DFT results

Within r2SCAN, monoclinic RuSi3 in C2/m, No. 12 is found to have an atomic volume of 14.6 Å³/atom. orthorhombic MnTiTe2 in Pmmn, No. 59 was studied in r²SCAN+rVV10, where its atomic volume equals 23.5 Å³/atom. Within r²SCAN+rVV10, InPa2S6 in P-3 is found to have an atomic volume of 20.4 Å³/atom. Within r2SCAN, tetragonal Mg2ZrCr in P4/nmm, No. 129 is found to have an atomic volume of 20.3 Å³/atom.